At the HSE06 level, BaCa4Bi2O2 in Pmm2, No. 25 (remark: doubtful: the cell and its end members may not have kept one structure) shows an alloy formation enthalpy from the P4/mmm parent compounds Ba5Bi2O2 and Ca5Bi2O2 of 50.49 meV atom⁻¹.